Simulation summary

Formula  Space group  Functional  Result
ordered BaMg₂Sn₁.₅Ge₀.₅  P4̄m2, #115  DFT-r2SCAN  mean Bader effective charge QB of Ba 1.23 e; mean Bader effective charge QB of Mg 1.45 e; mean Bader effective charge QB of Sn -2.25 e; mean Bader effective charge QB of Ge -1.51 e
NbBiSrO₆  P3̄1c, #163  DFT-r2SCAN  mean Bader effective charge QB of Sr 1.71 e; mean Bader effective charge QB of Bi 2.62 e; mean Bader effective charge QB of Nb 2.87 e; mean Bader effective charge QB of O -1.20 e
Na5HgF8  I-4  DFT-r2SCAN  mean Bader effective charge QB of Na 0.90 e; mean Bader effective charge QB of Hg 1.55 e; mean Bader effective charge QB of F -0.76 e
ReLuRa₂O₆  Fm3̄m, #225  DFT-r2SCAN  mean Bader effective charge QB of Ra 1.61 e; mean Bader effective charge QB of Lu 2.16 e; mean Bader effective charge QB of Re 2.53 e; mean Bader effective charge QB of O -1.32 e
La₆SiP₂Te₃  C2/m, #12  r²SCAN+rVV10  mean Bader effective charge QB of La 1.59 e; mean Bader effective charge QB of Si -1.91 e; mean Bader effective charge QB of P -1.84 e; mean Bader effective charge QB of Te -1.32 e
IrRu₅V₆  P2/m, #10  DFT-r2SCAN  mean Bader effective charge QB of V 1.11 e; mean Bader effective charge QB of Ru -1.03 e; mean Bader effective charge QB of Ir -1.49 e
Zn₅CuNi₂  I4/mmm, #139  DFT-r2SCAN  mean Bader effective charge QB of Ni -0.26 e; mean Bader effective charge QB of Cu -0.14 e; mean Bader effective charge QB of Zn 0.13 e
Zr2Ga2Al  C2/m  DFT-r2SCAN  mean Bader effective charge QB of Zr 1.28 e; mean Bader effective charge QB of Ga -1.60 e; mean Bader effective charge QB of Al 0.64 e
PtLa₂CaSr  P4/mmm, #123  DFT-r2SCAN  mean Bader effective charge QB of Sr 0.72 e; mean Bader effective charge QB of Ca 1.23 e; mean Bader effective charge QB of La 0.35 e; mean Bader effective charge QB of Pt -2.65 e
Al₁₁ZnLaO₁₉  P6₃mc, #186  DFT-r2SCAN  mean Bader effective charge QB of La 2.20 e; mean Bader effective charge QB of Zn 1.33 e; mean Bader effective charge QB of Al 2.58 e; mean Bader effective charge QB of O -1.68 e
NiMgGe₂  P4/nmm, #129  DFT-r2SCAN  mean Bader effective charge QB of Mg 1.61 e; mean Bader effective charge QB of Ni -0.77 e; mean Bader effective charge QB of Ge -0.42 e
Mo₅O₁₂F₃  P1, #1  r²SCAN+U  mean Bader effective charge QB of Mo 2.84 e; mean Bader effective charge QB of O -1.00 e; mean Bader effective charge QB of F -0.73 e
AuAg₂SiS₄  I4̄2m, #121  DFT-r2SCAN  mean Bader effective charge QB of Ag 0.48 e; mean Bader effective charge QB of Au 0.31 e; mean Bader effective charge QB of Si 2.67 e; mean Bader effective charge QB of S -0.98 e
Rb₂NaZn₂H₅C₄O₁₄  P2₁/c, #14  r²SCAN+rVV10  mean Bader effective charge QB of Rb 0.90 e; mean Bader effective charge QB of Na 0.89 e; mean Bader effective charge QB of Zn 1.41 e; mean Bader effective charge QB of H 0.64 e; mean Bader effective charge QB of C 2.36 e; mean Bader effective charge QB of O -1.30 e
Al₂Sr₂TlF₁₁  I4/mmm, #139  DFT-r2SCAN  mean Bader effective charge QB of Tl 0.93 e; mean Bader effective charge QB of Sr 1.75 e; mean Bader effective charge QB of Al 2.63 e; mean Bader effective charge QB of F -0.88 e
Pt₄Pd₇Mg  P1̄, #2  DFT-r2SCAN  mean Bader effective charge QB of Mg 1.63 e; mean Bader effective charge QB of Pd -0.10 e; mean Bader effective charge QB of Pt -0.23 e
InScBr₄  C2/m, #12  r²SCAN+rVV10  mean Bader effective charge QB of Sc 1.91 e; mean Bader effective charge QB of In 0.75 e; mean Bader effective charge QB of Br -0.67 e
ReOCl₄  P2₁/c, #14  r²SCAN+rVV10  mean Bader effective charge QB of Re 2.28 e; mean Bader effective charge QB of O -0.65 e; mean Bader effective charge QB of Cl -0.41 e
CuPd₂Ca₂  C2/c, #15  DFT-r2SCAN  mean Bader effective charge QB of Ca 1.35 e; mean Bader effective charge QB of Pd -1.12 e; mean Bader effective charge QB of Cu -0.45 e
Fe2Cr3O12  P21/c  r²SCAN+U  mean Bader effective charge QB of Fe 2.05 e; mean Bader effective charge QB of Cr 2.24 e; mean Bader effective charge QB of O -0.90 e
Pd₄La₃Si₂  C2/m, #12  DFT-r2SCAN  mean Bader effective charge QB of La 1.51 e; mean Bader effective charge QB of Pd -1.06 e; mean Bader effective charge QB of Si -0.15 e
Np₂PaNa₃N₆  C2/m, #12  DFT-r2SCAN  mean Bader effective charge QB of Na 0.84 e; mean Bader effective charge QB of Pa 2.48 e; mean Bader effective charge QB of Np 2.20 e; mean Bader effective charge QB of N -1.57 e
Bi₂CuPt₇Sb₂  I4/mmm, #139  DFT-r2SCAN  mean Bader effective charge QB of Pt -0.49 e; mean Bader effective charge QB of Cu 0.51 e; mean Bader effective charge QB of Bi 0.68 e; mean Bader effective charge QB of Sb 0.78 e
In₁₃Ir₄Ba₂  Cmc2₁, #36  DFT-r2SCAN  mean Bader effective charge QB of Ba 1.21 e; mean Bader effective charge QB of Ir -1.33 e; mean Bader effective charge QB of In 0.22 e